When the (100) surface of CrAsTe (space group #29) (6.3 Å film) is calculated with HSE12, the magnetic moment per atom is 1.00 μB/atom.
We ran HISS on the (110) surface of CrPd4 (space group #87) (12.9 Å film) (remark: not the ground state) and found that its magnetic moment per atom is 0.84 μB/atom.